compound, symmetry, theory, remark, result
tetragonal calcium lanthanum nitride (CaLaN₄), No. 123, DFT (r2SCAN), -, maximum on-site magnetic moment 0.19 Bohr magnetons; magnetisation μ0M 0.00 T; unsigned degree of spin polarisation at EF 0.00 %; E(lowest non-FM order) − E(FM) -8 meV per magnetic atom
Ti15WS32, R-3m, r2SCANh, -, maximum on-site magnetic moment 0.82 Bohr magnetons; magnetisation μ0M 0.02 T
tetragonal intermetallic CoGa₂, No. 123, DFT (r2SCAN), the magnetic order is undecided, maximum on-site magnetic moment 0.07 Bohr magnetons; magnetisation μ0M 0.02 T; unsigned degree of spin polarisation at EF 4 %; E(lowest non-FM order) − E(FM) 0.0 meV per magnetic atom
rhombohedral gadolinium bismuth oxide (GdBiO₃), No. 148, hybrid DFT (HSE06), -, maximum on-site magnetic moment 6.86 Bohr magnetons; magnetisation μ0M 0.00 T; E(lowest non-FM order) − E(FM) -2 meV per magnetic atom